First-principles data

When trigonal Br6HgKU in P-31c, no. 163 is calculated with r2SCAN+U, the magnetic moment is 0.00 μB/atom.
We ran DFT (r2SCAN) on Nb4GaSi in P4/mcc and found that its resistivity times mean free path along worst axis is 20.2 ×10⁻¹⁶ Ω m².
When tetragonal CrGeO6W in P42nm, no. 102 is calculated with r2SCAN+U, the mean spins with what they induce (Cr) is 3 μB and the mean spins with what they induce (W) is 1 μB.
When trigonal Cl9K3Sb2 in P-3m1, no. 164 is calculated with hybrid DFT (HSE06), the computed least direct gap is 2.89 eV, the computed band gap with spin-orbit coupling is 2.50 eV and the computed least direct gap with spin-orbit coupling is 2.69 eV.
We ran hybrid DFT (HSE06) on monoclinic C12H18CdN2O6 in C2/c, no. 15 and found that its computed band gap is 4.04 eV.
We ran DFT (r2SCAN) on orthorhombic Ir3Mg2V in Cmmm, no. 65 and found that its magnetic moment is 0.00 μB/atom.
We ran DFT (r2SCAN) on Y3Pt4Ge4 in Immm and found that its unscreened plasma energy of free electrons is 2.93 eV, its least unscreened plasma energy over polarisations is 2.29 eV, its lowest plasmon is 15.75 eV, its sunlight absorbed by an opaque piece is 53 %, its daylight through a 10 nm film is 23 % and its width of hyperbolic range is 0.00 eV.
We ran r2SCAN+rVV10 on monoclinic Al2GeHgI8 in C2/m, no. 12 and found that its mean Bader charge (Hg) is -0.03 e, its mean Bader charge (Al) is 2.17 e, its mean Bader charge (Ge) is 0.78 e and its mean Bader charge (I) is -0.64 e.